DFT results

[GGA-PBEsol] monoclinic ordered Cs2Mg0.5Cd0.5Sn (#8) (remark: doubtful: the gap is so narrow that the bands may be inverted): average electron effective mass = 0.38 m₀
[r²SCAN] BaSr2Mg3O6 (C2): average electron effective mass = 0.42 m₀
[optB88-vdW] triclinic KSeO4 (#2) (remark: doubtful: it relaxed to a cell whose proportions differ from the given one's by over 8%): average electron effective mass = 1.31 m₀
[r²SCAN] trigonal actinium(III) oxide (Ac2O3) (#164), (0001) in-plane biaxial strain of -2%: average electron effective mass = 0.33 m₀
[LDA] rhombohedral Ga4Al3As7 (#146), under 6 GPa pressure (remark: doubtful: the result may owe much to the strain of another method's geometry): average electron effective mass = 0.33 m₀
[mTASK] In2WO6 (I-42m): average electron effective mass = 0.45 m₀
[rVV10] C4H12I6O4Ta2 (P-1) (remark: doubtful): average electron effective mass = 4.53 m₀
[HLE16] tetragonal Mn2GeSe4 (#121): average electron effective mass = 0.91 m₀
[PBEsol+D3(BJ)] tetragonal RbMgAgTe2 (#119): average electron effective mass = 0.15 m₀
[r2SCAN+D3(BJ)] triclinic C8H12S4 (#2) (remark: doubtful): average electron effective mass = 2.53 m₀
[HSE06+D3(BJ)] rhombohedral ZrSHCl (#160): average electron effective mass = 0.86 m₀
[r²SCAN] tetragonal LaKF4 (#123), constrained to the LaAgF4 lattice (remark: doubtful): average electron effective mass = 4.17 m₀